DFT results

ScCuCl₄ [No. 82] by vdW-DF-cx → V/N 24.7 A^3/atom
ordered MoS₁.₇₅Te₀.₂₅ [No. 160] by r²SCAN → V/N 19.3 A^3/atom
rubidium hydrosulfide (RbHS) [No. 87] by HSE06 → V/N 23.6 A^3/atom
MgRb₂Cl₂Br₂ [No. 139] by HSE06 → V/N 31.3 A^3/atom